We ran WC on Zn2Ca3BaN2Sb2 [Pm, monoclinic] (remark: doubtful: the gap is so narrow that the bands may be inverted) and found that its hole mass (harmonic mean over directions) is 0.179 m_e.

When Co8P8Te5Se3 [P1, triclinic] is calculated with r2SCAN meta-GGA, the hole mass (harmonic mean over directions) is 0.490 m_e, the shear modulus (Hill average) is 101.0 GPa, the Young's modulus (Hill average) is 238.5 GPa, the energy of mixing from CoPSe and CoPTe in the Pbca structure is 20.17 meV/atom, the Poisson's ratio (Hill average) is 0.181 and the longitudinal speed of sound in a polycrystal is 6.154 km/s.

When In2GaAlSe6 [C2/c] is calculated with HLE16, the hole mass (harmonic mean over directions) is 1.977 m_e.

When Ca2LaInSeS3 [Pm] is calculated with MS1 (remark: doubtful: the gap is so narrow that the bands may be inverted), the hole mass (harmonic mean over directions) is 0.510 m_e.

When Al2AgCuSTe3 [P1, triclinic] is calculated with rMS-RPBEl, the hole mass (harmonic mean over directions) is 0.352 m_e.

We ran r2SCAN+D4 on Cd3SSeTe [Cc] and found that its hole mass (harmonic mean over directions) is 0.319 m_e.

When Cd2SiGeO6 [R3, rhombohedral] is calculated with mTASK (remark: doubtful), the hole mass (harmonic mean over directions) is 2.162 m_e.

When Li4Al2GaBSe8 [C2] is calculated with DFT-LDA, the hole mass (harmonic mean over directions) is 0.489 m_e.

We ran GGA-PBEsol on Ra2AsI [R-3m, rhombohedral] (remark: doubtful) and found that its hole mass (harmonic mean over directions) is 1.120 m_e.

When LiNaC2N2 [Pmc21, orthorhombic] is calculated with GGA-PBEsol (remark: doubtful), the hole mass (harmonic mean over directions) is 6.986 m_e.

When Zn3STe2 [Cc] is calculated with GLLB-SC, the hole mass (harmonic mean over directions) is 0.309 m_e.

When SrCaY4O8 [F-43m] is calculated with r2SCAN meta-GGA, the hole mass (harmonic mean over directions) is 1.618 m_e, the shear modulus (Hill average) is 44.44 GPa, the Young's modulus (Hill average) is 118.5 GPa, the energy of mixing from SrY2O4 and CaY2O4 in the Fd-3m structure is 2.292 meV/atom, the Poisson's ratio (Hill average) is 0.333 and the longitudinal speed of sound in a polycrystal is 6.322 km/s.

When TiSnSr2O6 [Fm-3m, cubic] is calculated with GGA-PBEsol (remark: doubtful), the hole mass (harmonic mean over directions) is 1.074 m_e.

We ran r2SCAN+rVV10 on ZnCaSO [Pmm2, orthorhombic] (remark: doubtful) and found that its hole mass (harmonic mean over directions) is 0.614 m_e.

When GaAl3Ge2O10 [Cm, monoclinic] is calculated with r2SCAN meta-GGA (remark: doubtful), the hole mass (harmonic mean over directions) is 2.898 m_e.

We ran GGA-PBEsol on a sheet of InTaOBr4 [C2] (1 layer) and found that its hole mass (harmonic mean over directions) is 0.448 m_e.

When AlPTe2Se2 [P1] is calculated with DFT-LDA (remark: doubtful: it relaxed to a cell whose proportions differ from the given one's by over 8%), the hole mass (harmonic mean over directions) is 0.332 m_e.

We ran HSE06 hybrid DFT on Ca4Al3GaAs4O4 [Cm] and found that its hole mass (harmonic mean over directions) is 0.286 m_e and its energy of mixing from CaAlAsO and CaGaAsO in the P63mc structure is 0.716 meV/atom.

We ran r2SCAN meta-GGA on AuAgLa4Li2O4Se4 [I-42m, tetragonal] and found that its hole mass (harmonic mean over directions) is 0.578 m_e and its energy of mixing from LiLa2AgO2Se2 and LiLa2AuO2Se2 in the P-4m2 structure is -0.251 meV/atom.

When Cd2Zn2SSe2Te [Amm2, orthorhombic] is calculated with TASK, the hole mass (harmonic mean over directions) is 0.322 m_e.

When ordered Sn0.25Ge0.75Se2 [C2, monoclinic] is calculated with r2SCAN meta-GGA, the hole mass (harmonic mean over directions) is 0.528 m_e, the shear modulus (Hill average) is 11.46 GPa, the Young's modulus (Hill average) is 28.46 GPa, the Poisson's ratio (Hill average) is 0.241, the longitudinal speed of sound in a polycrystal is 2.712 km/s and the transverse speed of sound in a polycrystal is 1.584 km/s.

When Rb3KC4O4 [Amm2] is calculated with WC (remark: doubtful), the hole mass (harmonic mean over directions) is 2.757 m_e.

When InCaCsBr6 [P312, trigonal] is calculated with mBEEF (remark: doubtful), the hole mass (harmonic mean over directions) is 5.803 m_e.

When an isolated sheet of SnZrSe4 [P21/m, monoclinic] (2 layers) is calculated with r2SCAN+D3(BJ), the hole mass (harmonic mean over directions) is 0.316 m_e.

We ran HSE06 hybrid DFT on Sn2Pt7PdZr8Ge2Si4 [Cm, monoclinic] and found that its hole mass (harmonic mean over directions) is 0.420 m_e and its energy of mixing from Zr4Pt4SnGeSi2 and Zr4Pd4SnGeSi2 in the Pm structure is 1.864 meV/atom.

When TaNa2CsS4 [I-42m, tetragonal] is calculated with r2SCAN+SOC (remark: doubtful), the hole mass (harmonic mean over directions) is 1.862 m_e.

We ran r2SCAN+rVV10 on Zn3Mg2S4Te [R3m, rhombohedral] and found that its hole mass (harmonic mean over directions) is 0.424 m_e.

We ran vdW-DF3-opt1 on HgCd3SeS3 [Amm2, orthorhombic] (remark: doubtful: the gap is so narrow that the bands may be inverted) and found that its hole mass (harmonic mean over directions) is 0.087 m_e.

When AuAg2Na3C6 [C2/m, monoclinic] is calculated with HSEsol, the hole mass (harmonic mean over directions) is 0.822 m_e, the shear modulus (Hill average) is 21.94 GPa, the Young's modulus (Hill average) is 56.46 GPa, the highest zone-centre vibration of the computed cell is 2072 cm⁻¹, the energy of mixing from NaAgC2 and NaAuC2 in the P4/mmm structure is -1.953 meV/atom and the Poisson's ratio (Hill average) is 0.287.

We ran TM on NbYSe4 [I41/a, tetragonal] (remark: doubtful) and found that its hole mass (harmonic mean over directions) is 0.796 m_e.

When InSe3 [P1, triclinic] is calculated with r2SCAN+D3(BJ) (remark: doubtful), the hole mass (harmonic mean over directions) is 0.940 m_e.

When BiLaO2IBr [Imm2, orthorhombic] is calculated with TASK, the hole mass (harmonic mean over directions) is 1.396 m_e and the median energy of the optical transitions is 7.551 eV.